First-principles data

- gas-phase reaction ZnF2 + H2O → ZnF(OH) + HF: transition-state theory on ωB97M(2)//PBE0-D3(BJ) (remark: not checked against measurements; the saddle lies below the separated products; the reactants first form a complex; the barrier from the reactants' complex may be much higher) log10 of the rate per molecule in s⁻¹ under 100 Pa of the co-reactant (200 °C) 4.8, log10 of the rate per molecule in s⁻¹ under 100 Pa of the co-reactant (300 °C) 4.6, log10 of the rate per molecule in s⁻¹ under 100 Pa of the co-reactant (400 °C) 4.5
- gas-phase reaction MoCp2H2 + NH3 → MoCpH2(NH2) + CpH: transition-state theory on ωB97M-V//PBE0-D3(BJ) (remark: not checked against measurements; the barrier from the reactants' complex may be much higher) log10 of the rate per molecule in s⁻¹ under 100 Pa of the co-reactant (200 °C) -22.6, log10 of the rate per molecule in s⁻¹ under 100 Pa of the co-reactant (300 °C) -18.2, log10 of the rate per molecule in s⁻¹ under 100 Pa of the co-reactant (400 °C) -15.1
- gas-phase reaction Cu(iPr-amd)2 + H2O → Cu(OH)(iPr-amd) + HiPr-amd, iPr-amd: N,N'-diisopropylacetamidinato: transition-state theory on PBE0-D3(BJ)//ωB97M-V (remark: not checked against measurements; the saddle lies below the separated products; the reactants first form a complex; the barrier from the reactants' complex may be much higher) log10 of the rate per molecule in s⁻¹ under 100 Pa of the co-reactant (200 °C) 5.2, log10 of the rate per molecule in s⁻¹ under 100 Pa of the co-reactant (300 °C) 4.6, log10 of the rate per molecule in s⁻¹ under 100 Pa of the co-reactant (400 °C) 4.2
- gas-phase reaction Se(NMe2)2 + H2O → Se(NMe2)(OH) + HNMe2: transition-state theory on ωB97M(2)//ωB97M-V (remark: not checked against measurements; the barrier from the reactants' complex may be much higher) log10 of the rate per molecule in s⁻¹ under 100 Pa of the co-reactant (200 °C) -13.2, log10 of the rate per molecule in s⁻¹ under 100 Pa of the co-reactant (300 °C) -10.4, log10 of the rate per molecule in s⁻¹ under 100 Pa of the co-reactant (400 °C) -8.4